Calculated properties

Calculations on Bi₂LaPb [P4/mmm, tetragonal] with r2SCAN (remark: doubtful: the cell and its end members may not have kept one structure) yield an enthalpy of mixing ΔH_mix from the Pm3̄m end members LaPb₃ and LaBi₃ of -8.083 meV atom⁻¹.